First-principles data

2H-WS2 (P63/mmc) with Ge on 2.08% of the S sites (7.7×10²⁰ cm⁻³), bulk layered crystal, periodic array of neutral dopants, at the undoped r2SCAN+rVV10 lattice, a competing form, site symmetry 3m / r²SCAN+rVV10 (remark: not checked against measurements) / energy relative to the preferred form with site symmetry 3m: 0.01 eV / mean nearest-neighbor distance of Ge: 2.500 Å / displacement of Ge from the lattice site: 0.14 Å